compound & space group & case & method & remark & result \\
\hline
junction of amorphous HfO2 and amorphous SiO2 between TiN(001) slabs with its oxygen content raised by 1.7 atoms per square nanometer & - & added O atom (bonded to 4 Ti at 1.89 to 1.91 Å; 3.2 Å into the electrode from the electrode's outer plane against the amorphous HfO2) at interstitial O (3.2 Å into the electrode from the electrode's outer plane against the amorphous HfO2) in a stack & r2SCAN & one small model of the interface & ground-state QTAIM charge of O -1.15 e \\
a free-standing (011) film of 8 cation layers cut from polar orthorhombic (Pca21) HfO2 & - & polar axis c, at +1.5% biaxial strain, with 1 × (OH⁻ added on the positive face and H⁺ added on the negative face) per 38 Å² cell & one-shot HSE06 on r2SCAN+rVV10 orbitals and geometries & not checked against measurements; sensitive to the arrangement of H & ΔIP vs. bare film (bulk VBM reference, mean of both surfaces) 0.49 eV \\
clean CoSi2(111) surface with Si–Co–Si trilayer termination & - & surface Si atom (bonded to 3 Co and 3 Si, and to Cl of the adsorbate; 0.1 Å below the adsorbate-free surface's top heavy atom) beside reacted GeCl4 (split into Cl3Ge (on Co and Si) and Cl (on Co and Si)), surface concentration Γ = 0.91 nm⁻² & RPBE ΔSCF on r2SCAN+rVV10 geometries & its lab check passed, but had no case like this; other products may be lower & Si 2p3/2 binding energy (referenced to the Fermi level, calibrated to one measured line) 99.64 eV; Si 2p3/2 CLS relative to the substrate component 0.15 eV \\
surface reaction C2H4* → CH2CH* + H* on the Si-terminated PtSi(011) surface (axes b < a < c) & - & - & rev-vdW-DF2 & not checked against measurements & ΔrE for separately adsorbed species 0.42 eV \\
missing O atom with F added, near the boundary of amorphous SiO2 on amorphous InGaZnO4 & - & at a depth of 0.7 Å in amorphous InGaZnO4 from interface 2 & HSE06 & one site in one model; a lower structure may be missing; not checked against measurements & E_reaction (passivation, F2 reservoir) at EF = E_midgap of amorphous InGaZnO4, negative for exothermic -2.93 eV; defect passivation energy using HF precursor, 1/2 H2 released, mid-gap Fermi level of amorphous InGaZnO4 (negative = energy released) -0.03 eV \\
SiO2 on Si0.75Ge0.25(001) pseudomorphic to Si & - & Ge atom (bonded to 2 Si at 2.43 to 2.45 Å and 1 Ge at 2.50 Å; 1.8 Å from the defect's centre; 5.9 Å into the Si0.75Ge0.25 from the interface) at a Si vacancy (charge -2; 4.8 Å into the Si0.75Ge0.25 from the interface) in a stack & HSE06 ΔSCF & atoms' shifts narrowly missed their lab check; one small model of the interface; the alloy is an ordered stand-in & Ge 2p binding energy shift referenced to the average in the interior of defect-free Si0.75Ge0.25 -1.20 eV \\
isolated neutral Nb–Cd atom pair & - & lowest state found, referenced to the free atoms & scalar-relativistic Hartree-Fock & not checked against measurements & energy relative to the separated atoms at R = 1.3 Å 65.29 eV; energy relative to the separated atoms at R = 1.4 Å 45.26 eV; energy relative to the separated atoms at R = 1.5 Å 31.69 eV; energy relative to the separated atoms at R = 1.6 Å 22.37 eV; energy relative to the separated atoms at R = 1.8 Å 11.40 eV; energy relative to the separated atoms at R = 2 Å 5.918 eV \\
gaseous GeH(OMe)3 & - & name: trimethoxygermane & r2SCAN-D4//ωB97X-D3(BJ) & not checked against measurements & first vertical ionization energy 9.37 eV; AIE 9.16 eV \\
bixbyite Y2O3 & - & Mo atom occupying an Y lattice site (Mo_Y), 8a site, CN = 6 (O), d_avg = 2.28 Å & r2SCAN with HSE06 band edges & such peaks were too low in GaN & photoluminescence peak energy for radiative recombination of a conduction-band electron with the defect in charge state +2 1.93 eV \\
4H-SiC & P6_3mc & Te atom occupying a C lattice site (Te_C), 4H, C(k) site, neutral charge state, defect concentration 1×10²⁰ cm⁻³ & HSE06 (partly with r2SCAN force constants) + T-matrix and Boltzmann transport & the same calculation in r2SCAN missed its lab check; from a small supercell, whose images affect the defect strongly & average phonon-defect scattering rate at 2 THz 2.3 ns⁻¹; average phonon-defect scattering rate at 3 THz 35 ns⁻¹; average phonon-defect scattering rate at 4 THz 750 ns⁻¹; average phonon-defect scattering rate at 6 THz 87 ns⁻¹; average phonon-defect scattering rate at 8 THz 120 ns⁻¹; average phonon-defect scattering rate at 12 THz 140 ns⁻¹ \\
amorphous In-Ga-Zn oxide (In:Ga:Zn = 4:2:3) & - & O atom (bonded to 1 Ga and 2 Zn; 3.10 Å from the defect) at an O vacancy holding one H (charge +1; as H on metal; the missing O was bonded to 2 In and 2 Zn; nearest metals Zn at 1.8 Å, Zn at 1.9 Å, In at 2.0 Å, In at 2.6 Å and In at 3.7 Å) & r2SCAN & not checked against measurements; a learned potential made the glass; without the cell's charged background, about 0.2 eV higher per unit of positive charge; with the core hole its sign may differ & O 1s binding energy shift in the initial-state approximation, relative to the O mean in the pristine film -0.20 eV; O 1s binding energy shift without final-state effects, relative to the same atom in the absence of the defect 0.18 eV \\
InGaZnO4 & P2/m & vacancy–W complex (v_Zn–W_In), ordered cation distribution, stable (not metastable) configuration for each charge state & HSE06 & not checked against measurements & (+2/+1) charge transition level above the VBM 0.42 eV; pressure coefficient of ε(+2/+1) − EV -26 meV/GPa; d[EC − ε(+2/+1)]/dP 49 meV/GPa \\